Q: What does r²SCAN+rVV10 give for monoclinic La₆SnP₂Se₃ in C2/m?
A: The La–P nearest-neighbor distance is 2.97 Å, the La–Se nearest-neighbor distance is 3.05 Å and the La–Sn nearest-neighbor distance is 3.12 Å.

Task: estimate the DFT-r2SCAN result for orthorhombic Y₂Rh₄Ga₃ in Cmce.
Answer: g(EF) 0.33 per eV per atom

Task: estimate the DFT-r2SCAN result for orthorhombic NiPt₆Al₂ in Fmmm.
Answer: nickel electric field gradient (Vzz) -3.31 ×10²¹ V/m², ηQ(Ni) 0.39, Ni quadrupolar coupling constant CQ (absolute value) 13.0 MHz, highest zero-field quadrupole resonance frequency of the Ni nuclei 6.65 MHz, aluminum electric field gradient (Vzz) -1.04 ×10²¹ V/m² and ηQ(Al) 0.41

Q: What does DFT-r2SCAN give for Sc2Pd3Ag3 in P63/mmc?
A: The lightness (L*) is 81, the CIELAB a* is -2, the b* value is 3 and the chroma C* is 3.

Q: What does DFT-r2SCAN give for the 193Ir Mössbauer spectrum of triclinic Mo₂Rh₉Ir in P1̄?
A: The Ir isomer shift relative to Ir metal is 0.89 mm/s.

Task: estimate the DFT-r2SCAN result for tetragonal Y₂MgAg₅ in I4/mmm.
Answer: Y 4d orbital occupancy per atom 2.2, occupied Y 4d band center relative to the Fermi level -2.09 eV, Ag 4d orbital occupancy per atom 9.8 and occupied Ag 4d band center relative to the Fermi level -5.20 eV

Task: estimate the DFT-r2SCAN result for BaSrNi2P2 in P-3m1.
Answer: Sr quadrupolar coupling constant CQ (absolute value) 37.7 MHz, highest zero-field quadrupole resonance frequency of the Sr nuclei 6.28 MHz, phosphorus electric field gradient (Vzz) -1.28 ×10²¹ V/m² and ηQ(P) 0.00

Q: What does DFT-r2SCAN give for trigonal CaLaPt₂P₂ in P3̄m1?
A: The Ca 3d PDOS at EF (states/eV/Ca atom) is 0.090, the La 5d PDOS at EF (states/eV/La atom) is 0.15, the La 4f PDOS at EF (states/eV/La atom) is 0.040, the Pt 5d PDOS at EF (states/eV/Pt atom) is 0.16 and the P 3p PDOS at EF (states/eV/P atom) is 0.19.

Q: What does r²SCAN+rVV10 shifted to the HSE06 gap give for triclinic C₈H₁₂O₄ in P1̄?
A: The n (λ = 589 nm, E at 44° to b) is 1.56, the refractive index for 589 nm light polarised at an angle of 53° to the a-axis is 1.62 and the n (λ = 589 nm, E at 49° to b) is 1.73.

Q: What does DFT-r2SCAN give for tetragonal Pt₉ZnAl₂ in P4/mmm?
A: The elastic constant C11 is 329 GPa, the elastic constant C12 is 201 GPa, the elastic constant C13 is 201 GPa, the elastic constant C33 is 329 GPa, the elastic constant C44 is 115 GPa and the elastic constant C66 is 114 GPa.

Q: What does DFT-r2SCAN give for orthorhombic TiRuIrPt in Pmmm?
A: The average Bader charge of Ti is 1.60 e, the average Bader charge of Ru is -0.12 e, the average Bader charge of Ir is -0.66 e and the average Bader charge of Pt is -0.82 e.

Task: estimate the DFT-r2SCAN result for monoclinic neodymium lithium tetraphosphate in C2/c.
Answer: average Bader charge of Li 0.91 e, average Bader charge of Nd 2.41 e, average Bader charge of P 3.89 e and average Bader charge of O -1.57 e

Q: What does DFT-r2SCAN give for tetragonal Ca₅MgZn in P4/mmm?
A: The Ca–Zn nearest-neighbor distance is 3.14 Å and the Ca–Mg nearest-neighbor distance is 3.67 Å.

Task: estimate the r²SCAN+rVV10 result for orthorhombic Sr₂ThS₄ in Pbam.
Answer: energy above hull (E_hull) 37 meV per atom, E_coh 5.62 eV per atom, density 4.62 g/cm^3 and formation enthalpy with spin-orbit coupling -2.396 eV per atom

Q: What does r²SCAN+U give for monoclinic RbUCl₅ in C2/c?
A: The U–Cl nearest-neighbor distance is 2.57 Å and the Rb–Cl nearest-neighbor distance is 3.31 Å.

Task: estimate the DFT-r2SCAN result for TiV5 in Cmmm.
Answer: Ti 3d PDOS at EF (states/eV/Ti atom) 1.03 and V 3d PDOS at EF (states/eV/V atom) 1.20

Task: estimate the DFT-r2SCAN result for rhombohedral YbZr₄S₈ in R3̄m.
Answer: mean atoms-in-molecules (AIM) basin volume for Yb 15.2 Å3, mean atoms-in-molecules (AIM) basin volume for Zr 12.8 Å3 and mean atoms-in-molecules (AIM) basin volume for S 28.6 Å3

Task: estimate the DFT-r2SCAN result for W2Ir9Pd in P4/mmm.
Answer: plasma frequency 5.16 eV, √⟨v_F²⟩ 5.19 ×10⁵ m/s, product of electrical resistivity ρ and carrier mean free path λ 10.3 ×10⁻¹⁶ Ω m², minimum plasma frequency 3.51 eV, maximum Drude plasma frequency 5.81 eV and best-axis ρλ 8.19 ×10⁻¹⁶ Ω m²

Task: estimate the r²SCAN shifted to the HSE06 gap result for Y2CuPdO6 in P21/c.
Answer: refractive index in the long-wavelength limit 2.67, ε_inf 7.13, RI at 589 nm 3.21, birefringence in the long-wavelength limit 0.341, birefringence at a wavelength of 589 nm 0.842 and direct optical absorption onset E_onset at 1 μm⁻¹ 2.23 eV

Task: estimate the DFT-r2SCAN result for orthorhombic Ti₂CuSi₄ in Cmcm.
Answer: imaginary dielectric function ε2 (interband only) at 0.5 eV 49, imaginary dielectric function ε2 (interband only) at 0.75 eV 48, imaginary dielectric function ε2 (interband only) at 1 eV 30, imaginary dielectric function ε2 (interband only) at 1.25 eV 27, imaginary dielectric function ε2 (interband only) at 1.5 eV 27 and imaginary dielectric function ε2 (interband only) at 2 eV 24

Q: What does DFT-r2SCAN give for Y6ScZn2 in C2/m?
A: The g(EF) is 0.84 per eV per atom.

Q: What does r²SCAN+rVV10 give for tetragonal ordered Sr₄Sb₀.₅As₂.₅ in I4̄?
A: The g(EF) is 0.83 per eV per atom.

Q: What does r²SCAN+rVV10 give for monoclinic CsCuUTe₄ in P2₁/m?
A: The occupied U 5f band center relative to the Fermi level is -0.78 eV, the Te 5s orbital occupancy per atom is 1.8, the occupied Te 5s band center relative to the Fermi level is -10.81 eV, the Te 5p orbital occupancy per atom is 4.4 and the occupied Te 5p band center relative to the Fermi level is -2.30 eV.

Task: estimate the DFT-r2SCAN result for CdRhNpO6 in P-31c.
Answer: Np 5f orbital occupancy per atom 3.6, band center ε_5f − E_VBM of occupied Np states -1.96 eV, O 2p orbital occupancy per atom 4.7 and band center ε_2p − E_VBM of occupied O states -3.45 eV